| crystal | system | method | remark | lowest-energy charge state with the Fermi level at the InP valence band edge [e] | thermodynamically stable charge state at E_F = E_CBM in InP [e] |
|---|---|---|---|---|---|
| In vacancy close to the interface between Al₂O₃ and the In-terminated InP(001) surface | 9.4 Å into the InP from interface 2, the lower cation-terminated (001) face of InP against Al2O3, at a site bonded to 4 P | r2SCAN | one site in one model; shallow levels aren't counted; the defect moves or rebonds away from this site | 1 | -3 |